Calculated properties

Formula & Space group & Case & Theory & Remark & Result \\
\hline
wurtzite ZnO & - & oxygen divacancy (Vac$_{O}$–Vac$_{O}$), charge +1, spin 1/2, about C1 symmetry, nucleus: O with 4 Zn at 1.94 to 1.99 Å, 1.94 Å from the atom with the most spin, mean of 2 alike & r2SCAN on HSE06 geometries & this charge is never the stable one; in a test radical the isotropic part was over 25% off the all-electron value & isotropic ¹⁷O hyperfine constant A$_{iso}$ -18.5 MHz; A$_{dip}$(¹⁷O) (A∥ = A$_{iso}$ + 2A_dip) -4.34 MHz \\
β-Ga$_{2}$O$_{3}$ & - & Fe-on-Ga substitution (Fe$_{Ga}$), charge +1, spin 2, on the Ga site with 6 O at a mean 2.00 Å, about C1 symmetry, nucleus: O with 2 Ga at 1.84 to 1.94 Å and 1 Fe at 1.96 Å, 1.96 Å from the atom with the most spin & DD-PBE0 on HSE06 geometries & the ground state is unsure & isotropic ¹⁷O hyperfine constant A$_{iso}$ -20.9 MHz; A$_{dip}$(¹⁷O) (A∥ = A$_{iso}$ + 2A_dip) -4.44 MHz; C$_{Q}$(¹⁷O) 4.53 MHz; atomic spin population (Voronoi partitioning) 0.181 electrons \\
monoclinic ZrO2 & P21/c & interstitial H, charge 0, spin 1/2, about C1 symmetry, nucleus: O with 4 Zr at 2.15 to 2.24 Å, 2.2 Å from the atom with the most spin & r2SCAN on HSE06 geometries & this charge is never the stable one; in a test radical the isotropic part was over 25% off the all-electron value & isotropic ¹⁷O hyperfine constant A$_{iso}$ -2.19 MHz; A$_{dip}$(¹⁷O) (A∥ = A$_{iso}$ + 2A_dip) -2.60 MHz \\
monoclinic HfO2 & P21/c & Cr on Hf's site, charge 0, spin 1, about C1 symmetry, nucleus: O with 3 Hf at 2.06 to 2.12 Å, 2.76 Å from the atom with the most spin & PBEsol on HSE06 geometries & - & isotropic ¹⁷O hyperfine constant A$_{iso}$ -3.23 MHz; A$_{dip}$(¹⁷O) (A∥ = A$_{iso}$ + 2A_dip) -1.35 MHz; C$_{Q}$(¹⁷O) 1.84 MHz; atomic spin population (Voronoi partitioning) 0.014 electrons \\
bixbyite In$_{2}$O$_{3}$ & Ia$\bar{3}$, no. 206 & F–F defect pair (F$_{i}$–F$_{O}$), charge +1, spin 1/2, about C1 symmetry, nucleus: O with 4 In at 2.21 to 2.26 Å and 1 O at 2.46 Å, 2.46 Å from the atom with the most spin & DD-PBE0 on HSE06 geometries & - & isotropic ¹⁷O hyperfine constant A$_{iso}$ -28.3 MHz; A$_{dip}$(¹⁷O) (A∥ = A$_{iso}$ + 2A_dip) -60.7 MHz; C$_{Q}$(¹⁷O) -7.22 MHz; atomic spin population (Voronoi partitioning) 0.372 electrons \\
alpha-quartz SiO$_{2}$ & - & oxygen divacancy (Vac$_{O}$–Vac$_{O}$), charge -1, spin 1/2, about C2 symmetry, nucleus: O with 2 Si at 1.60 to 1.68 Å, 3.83 Å from the atom with the most spin, mean of 2 alike & PBEsol on HSE06 geometries & - & isotropic ¹⁷O hyperfine constant A$_{iso}$ -49.7 MHz; A$_{dip}$(¹⁷O) (A∥ = A$_{iso}$ + 2A_dip) -6.67 MHz; C$_{Q}$(¹⁷O) -4.66 MHz; atomic spin population (Voronoi partitioning) 0.050 electrons \\
quartz-type GeO$_{2}$ & - & Ge vacancy defect (Vac$_{Ge}$), charge -3, spin 1/2, about C1 symmetry, nucleus: O with 1 Ge at 1.77 Å, with the most spin & DD-PBE0 on HSE06 geometries & this charge is never the stable one & isotropic ¹⁷O hyperfine constant A$_{iso}$ -40.2 MHz; A$_{dip}$(¹⁷O) (A∥ = A$_{iso}$ + 2A_dip) -139 MHz; C$_{Q}$(¹⁷O) -15.0 MHz; atomic spin population (Voronoi partitioning) 0.973 electrons \\
α-Al2O3 & R-3c & interstitial Al, charge -2, spin 1/2, about C3 symmetry, nucleus: O with 4 Al at 1.83 to 2.00 Å, 2.75 Å from the atom with the most spin, mean of 3 alike & HSE & the state is in doubt & isotropic ¹⁷O hyperfine constant A$_{iso}$ -2.48 MHz; A$_{dip}$(¹⁷O) (A∥ = A$_{iso}$ + 2A_dip) -0.62 MHz; C$_{Q}$(¹⁷O) 3.25 MHz; quadrupole asymmetry parameter 0.48; atomic spin population (Voronoi partitioning) 0.003 electrons; spin-up minus spin-down p occupation in the atom's PAW sphere 0.002 electrons \\
HfZrO$_{4}$ & Pc, no. 7 & O–O defect pair (O$_{i}$–O$_{i}$), polar orthorhombic phase, Hf and Zr in alternate (001) planes, charge +1, spin 1/2, about C1 symmetry, nucleus: O with 2 Zr at 2.07 to 2.18 Å and 1 Hf at 2.08 Å, 2.64 Å from the atom with the most spin & PBEsol on HSE06 geometries & this charge is never the stable one & isotropic ¹⁷O hyperfine constant A$_{iso}$ -3.60 MHz; A$_{dip}$(¹⁷O) (A∥ = A$_{iso}$ + 2A_dip) -3.81 MHz; C$_{Q}$(¹⁷O) 1.82 MHz; atomic spin population (Voronoi partitioning) 0.022 electrons \\
InGaZnO4 & P2/m & Sn on In's site next to a vacancy of Zn, Ga and Zn ordered in rows, charge 0, spin 1/2, on the In site with 6 O at a mean 2.19 Å, about C1 symmetry, nucleus: O with 1 Ga at 1.89 Å and 1 Zn at 1.99 Å, with the most spin & HSE & this charge is never the stable one & isotropic ¹⁷O hyperfine constant A$_{iso}$ -46.5 MHz; A$_{dip}$(¹⁷O) (A∥ = A$_{iso}$ + 2A_dip) -128 MHz; C$_{Q}$(¹⁷O) -14.0 MHz; quadrupole asymmetry parameter 0.40; atomic spin population (Voronoi partitioning) 0.862 electrons; atomic s spin population ρ$_{s}$ (PAW sphere) 0.012 electrons \\
hafnon (HfSiO$_{4}$) & - & N-on-O substitution (N$_{O}$), charge 0, spin 1/2, about Cs symmetry, nucleus: O with 1 Si at 1.62 Å and 2 Hf at 2.11 to 2.28 Å, 2.85 Å from the atom with the most spin, mean of 2 alike & DD-PBE0 on HSE06 geometries & - & isotropic ¹⁷O hyperfine constant A$_{iso}$ -2.43 MHz; A$_{dip}$(¹⁷O) (A∥ = A$_{iso}$ + 2A_dip) -1.66 MHz; C$_{Q}$(¹⁷O) -2.89 MHz; atomic spin population (Voronoi partitioning) 0.007 electrons \\
beta-Si$_{3}$N$_{4}$ & - & O–vacancy defect pair (O$_{i}$–Vac$_{Si}$), charge +3, spin 1/2, about C1 symmetry, nucleus: O with 2 N at 1.37 to 1.41 Å, part of the defect, 1.37 Å from the atom with the most spin & r2SCAN on HSE06 geometries & in a test radical the isotropic part was over 25% off the all-electron value & isotropic ¹⁷O hyperfine constant A$_{iso}$ -7.04 MHz; A$_{dip}$(¹⁷O) (A∥ = A$_{iso}$ + 2A_dip) -13.2 MHz \\
hexagonal La$_{2}$O$_{3}$ & - & C-on-O substitution (C$_{O}$), charge -1, spin 1/2, on the O site with 6 La at a mean 2.73 Å, about D3d symmetry, nucleus: O with 4 La at 2.35 to 2.39 Å, 3.2 Å from the atom with the most spin, mean of 6 alike & r2SCAN on HSE06 geometries & in a test radical the isotropic part was over 25% off the all-electron value & isotropic ¹⁷O hyperfine constant A$_{iso}$ -1.04 MHz; A$_{dip}$(¹⁷O) (A∥ = A$_{iso}$ + 2A_dip) -1.06 MHz \\
4H-SiC & - & O–O defect pair (O$_{C}$–O$_{C}$), 4H polytype, charge +1, spin 1/2, on the hexagonal site of C and the hexagonal site of C, about C1 symmetry, nucleus: O with 2 Si at 1.68 to 1.71 Å, part of the defect, 2.32 Å from the atom with the most spin & HSE & this charge is never the stable one & isotropic ¹⁷O hyperfine constant A$_{iso}$ -77.9 MHz; A$_{dip}$(¹⁷O) (A∥ = A$_{iso}$ + 2A_dip) -9.58 MHz; atomic spin population (Voronoi partitioning) 0.080 electrons; atomic s spin population ρ$_{s}$ (PAW sphere) 0.008 electrons; spin-up minus spin-down p occupation in the atom's PAW sphere 0.041 electrons \\
rutile (TiO$_{2}$) & - & Cu-on-Ti substitution (Cu$_{Ti}$), charge -1, spin 1, about D2h symmetry, nucleus: O with 3 Ti at 1.95 to 1.99 Å, 4.51 Å from the atom with the most spin, mean of 2 alike & PBEsol on HSE06 geometries & - & isotropic ¹⁷O hyperfine constant A$_{iso}$ -1.55 MHz; A$_{dip}$(¹⁷O) (A∥ = A$_{iso}$ + 2A_dip) -0.74 MHz; C$_{Q}$(¹⁷O) 1.14 MHz; atomic spin population (Voronoi partitioning) 0.009 electrons \\
sinoite (Si$_{2}$N$_{2}$O) & - & N on the O site (N$_{O}$), charge +1, spin 1, about Cs symmetry, nucleus: O with 2 Si at 1.62 to 1.63 Å, 5.18 Å from the atom with the most spin, mean of 2 alike & HSE & HSE06, which gave the structure, may spread the hole too far & isotropic ¹⁷O hyperfine constant A$_{iso}$ -1.49 MHz; A$_{dip}$(¹⁷O) (A∥ = A$_{iso}$ + 2A_dip) -0.35 MHz; C$_{Q}$(¹⁷O) -5.30 MHz; quadrupole asymmetry parameter 0.07; atomic spin population (Voronoi partitioning) 0.004 electrons; spin-up minus spin-down p occupation in the atom's PAW sphere 0.003 electrons \\